| formula | symmetry | method | remark | ΔE_mix vs. Pmma CoNiAs₂ and Pmma CoNiP₂ [meV atom⁻¹] |
|---|---|---|---|---|
| Co2Ni2AsP3 | Pmm2 | LAK | doubtful: it includes the strain energy of another functional's geometry | 10.79 |